Simulation summary

cubic AlAs; r²SCAN+rVV10; net spin moment: 0.0 μ_B/atom
Pt2BaSb2 (space group P4/nmm); DFT-r2SCAN; net spin moment: 0.0 μ_B/atom
Fe6InGaH2 (space group Fm-3m); DFT-r2SCAN; net spin moment: 1.5 μ_B/atom
Mn13Li2Ge5 (space group R3m); DFT-PBE; net spin moment: 0.2 μ_B/atom
ThAlNaO4 (space group I4mm); DFT-r2SCAN; net spin moment: 0.0 μ_B/atom
FeRuO4 (space group Cmmm); r²SCAN+U; net spin moment: 0.4 μ_B/atom
TmAgTe2 (space group P2/m); r²SCAN+rVV10 (remark: 4f moments left out); net spin moment: 0.0 μ_B/atom
CdBa2Te3 (space group Pnma); DFT-r2SCAN; net spin moment: 0.0 μ_B/atom
Pb2FeSbO6 (space group C2/m); DFT-r2SCAN; net spin moment: 0.0 μ_B/atom
rhombohedral YOCl; r²SCAN+D4; net spin moment: 0.0 μ_B/atom
elpasolite-type N2H8NaFeF6; DFT-r2SCAN; net spin moment: 0.0 μ_B/atom
ordered HgI0.5Br0.5 (space group I4mm); r²SCAN+D4; net spin moment: 0.0 μ_B/atom
NbOI2 (space group C2); r²SCAN+rVV10; net spin moment: 0.0 μ_B/atom
V2O3 (space group C2/m); DFT-r2SCAN; net spin moment: 0.0 μ_B/atom
ReRb2F6 (space group P-3m1); DFT-r2SCAN; net spin moment: 0.0 μ_B/atom
CrAlSe3 (space group Pnma); DFT-PBE; net spin moment: 0.0 μ_B/atom
α-IrLi2O3; DFT-PBE; net spin moment: 0.0 μ_B/atom
AuTl2SbSe4 (space group I-42m); r²SCAN+rVV10; net spin moment: 0.0 μ_B/atom
Mg2RbIO6 (space group P-31m); DFT-PBE; net spin moment: 0.0 μ_B/atom
BiGaB2O6 (space group R-3); DFT-PBE; net spin moment: 0.0 μ_B/atom
In3Ir3U3H2 (space group P-62m); DFT-r2SCAN; net spin moment: 0.0 μ_B/atom
DyAsS (space group Pnma); DFT-PBE (remark: 4f moments left out); net spin moment: 0.0 μ_B/atom
EuBe2Ge2 (space group P4/nmm); DFT-r2SCAN; net spin moment: 1.4 μ_B/atom
K2Tl8Se5 (space group I422); r²SCAN+rVV10; net spin moment: 0.0 μ_B/atom
Mo5RuH5 (space group P3m1); DFT-r2SCAN; net spin moment: 0.0 μ_B/atom
chalcopyrite-type NaPN2; r²SCANh; net spin moment: 0.0 μ_B/atom
CdCu2Zr (space group Fm-3m); DFT-r2SCAN; net spin moment: 0.0 μ_B/atom
Cr3CoS6 (space group R-3); DFT-r2SCAN; net spin moment: 0.3 μ_B/atom
spinel Ni2CoO4 (space group Fd-3m); DFT-r2SCAN; net spin moment: 0.1 μ_B/atom
PdAgK2F5 (space group P4/mmm); r²SCAN+rVV10; net spin moment: 0.0 μ_B/atom
TiReB4 (space group P63mc); DFT-PBE; net spin moment: 0.0 μ_B/atom
RhLaSbO6 (space group P312); DFT-r2SCAN; net spin moment: 0.1 μ_B/atom